{"formula": "gaseous InMe3(thf)", "case": "name: trimethyl(tetrahydrofuran)indium", "xc": "ωB97X-D3(BJ)", "Hirshfeld charge q(In) [e]": 0.49, "Hirshfeld group charge of each methyl ligand [e]": -0.23, "Hirshfeld charge on the tetrahydrofuran ligand [e]": 0.21}
{"formula": "gaseous In(allyl)Me2", "case": "name: (allyl)dimethylindium", "xc": "ωB97X-D3(BJ)", "Hirshfeld charge q(In) [e]": 0.56, "Hirshfeld charge of the allyl group [e]": -0.19, "Hirshfeld group charge of each methyl ligand [e]": -0.19}
{"formula": "gaseous In(AsH3)⁻", "case": "triplet, anion of: (arsine)indium", "xc": "ωB97X-D3(BJ)", "Hirshfeld charge q(In) [e]": -0.82, "Hirshfeld charge on the arsine ligand [e]": -0.17, "Hirshfeld spin population on the In atom": 1.62, "Hirshfeld spin population on the arsine ligand": 0.38}
{"formula": "gaseous In(SiH3)3⁻", "case": "doublet, anion of: tris(silyl)indium", "xc": "ωB97X-D3(BJ)", "Hirshfeld charge q(In) [e]": -0.05, "Hirshfeld charge on each silyl ligand [e]": -0.32, "Hirshfeld spin population on the In atom": 0.66, "Hirshfeld spin population on each silyl ligand": 0.11}
{"formula": "gaseous InH3(CO)", "case": "name: carbonyltrihydridoindium", "xc": "ωB97X-D3(BJ)", "Hirshfeld charge q(In) [e]": 0.34, "Hirshfeld partial charge on each hydrogen atom [e]": -0.15, "Hirshfeld charge on the CO ligand [e]": 0.13}
{"formula": "gaseous InMe(iBu)⁺", "case": "singlet, cation of: isobutyl(methyl)indium", "xc": "ωB97X-D3(BJ)", "Hirshfeld charge q(In) [e]": 0.85, "Hirshfeld (stockholder) charge of the coordinated methyl group [e]": 0.00, "Hirshfeld charge on the isobutyl ligand [e]": 0.15}
{"formula": "gaseous In(Me-amd)", "case": "name: (N,N'-dimethylacetamidinato)indium", "xc": "ωB97X-D3(BJ)", "Hirshfeld charge q(In) [e]": 0.26, "Hirshfeld charge on the N,N'-dimethylacetamidinato ligand [e]": -0.26}
{"formula": "gaseous InHEt⁻", "case": "singlet, anion of: ethylhydridoindium", "xc": "ωB97X-D3(BJ)", "Hirshfeld charge q(In) [e]": -0.25, "Hirshfeld charge of the lone H atom attached to the central In atom [e]": -0.29, "total Hirshfeld charge of the C₂H₅ ligand [e]": -0.46}
{"formula": "gaseous InMe2(OH)⁺", "case": "doublet, cation of: hydroxodimethylindium", "xc": "ωB97X-D3(BJ)", "Hirshfeld charge q(In) [e]": 0.89, "lowest Hirshfeld charge on a single methyl ligand [e]": 0.06, "highest Hirshfeld charge on any one methyl ligand [e]": 0.24, "Hirshfeld partial charge of the OH fragment [e]": -0.18, "Hirshfeld spin population on the In atom": 0.14, "lowest spin population on any one methyl ligand from Hirshfeld analysis": 0.09}
{"formula": "gaseous InHMe2⁺", "case": "doublet, cation of: hydridodimethylindium", "xc": "ωB97X-D3(BJ)", "Hirshfeld charge q(In) [e]": 0.82, "Hirshfeld charge of the lone H atom attached to the central In atom [e]": -0.05, "lowest Hirshfeld charge on a single methyl ligand [e]": 0.00, "highest Hirshfeld charge on any one methyl ligand [e]": 0.22, "Hirshfeld spin population on the In atom": 0.15, "Hirshfeld spin population ρ_spin of the single-atom H substituent on the central In": 0.02}